Calculated properties

Compound, Space group, System, Method, Remark, Surface energy γ [J/m^2]
(001)-oriented Sc3GeTe2 surface, Fddd, d_slab = 12.0 Å, HSE06, doubtful: it includes the strain energy of another functional's geometry, 1.40
(11-20)-oriented Co2NiAl4 surface, R3m, d_slab = 4.1 Å, PBEsol, -, 1.93
(100)-oriented CoSn4 surface, P4/nbm, d_slab = 6.2 Å, HSE06, doubtful: it includes the strain energy of another functional's geometry, 0.21
GaB2P2Sb, P3m1, "(11-20) surface, 3.6 Å film", r2SCAN+D4, doubtful: it includes the strain energy of another functional's geometry, 0.76
(100)-oriented SrAu2SiSe4 surface, I222, d_slab = 9.8 Å, HSE06, -, 0.38
(001)-oriented RhPtPd4 surface, C2/m, d_slab = 4.2 Å, PET-MAD-S 1.6 (machine-learned potential), -, 1.82
(10-10)-oriented YAgAl surface, P-62m, d_slab = 12.4 Å, PBEsol, -, 1.42
(010)-oriented Mn6Rh5Pd surface, Cmmm, d_slab = 19.1 Å, HSE06, doubtful: it includes the strain energy of another functional's geometry, 1.83